r2SCAN predicts that scandium aluminum germanide (ScAlGe) (space group No. 63) has a density of 4.48 g/cm³, an energy above competing phases of -24 meV/atom, a cohesive energy of 4.47 eV/atom and a states at Fermi level of 0.31 per eV per atom. r2SCAN predicts that VNi15Al4 intermetallic (space group No. 123) has a density of 7.90 g/cm³, an energy above competing phases of 0 meV/atom, a cohesive energy of 4.84 eV/atom and a states at Fermi level of 0.49 per eV per atom. In the lab, Ca2RuH6 (Fm-3m) shows a density of 3.32 g/cm³ (fluorite-type metal lattice). r2SCAN predicts that calcium ruthenium hydride (Ca2RuH6) (space group No. 225) has a density of 3.35 g/cm³, an energy above competing phases of -265 meV/atom and a cohesive energy of 3.43 eV/atom. r²SCAN+D4 gives ZnAl2 intermetallic (space group No. 164) a density of 4.31 g/cm³, an energy above competing phases of 25 meV/atom and a states at Fermi level of 0.33 per eV per atom. r²SCAN+rVV10 gives Tb4GeTe3 (space group No. 65) a density of 7.99 g/cm³, an energy above competing phases of 5 meV/atom and a states at Fermi level of 0.36 per eV per atom. HSE06 predicts that Sm3Au3Bi4 (space group I-43d) has a density of 11.84 g/cm³ and an energy above competing phases of -71 meV/atom. Experimentally, CdSiAs2 (I-42d) has a density of 5.12 g/cm³ (chalcopyrite, X-ray density, X-ray diffraction). r²SCAN+rVV10 predicts that chalcopyrite cadmium silicon diarsenide has a density of 5.09 g/cm³, an energy above competing phases of -49 meV/atom and a cohesive energy of 3.26 eV/atom. r²SCAN+rVV10 predicts that Fe12As5 (space group R32) has a density of 7.96 g/cm³, an energy above competing phases of 73 meV/atom, a cohesive energy of 4.39 eV/atom and a states at Fermi level of 0.49 per eV per atom.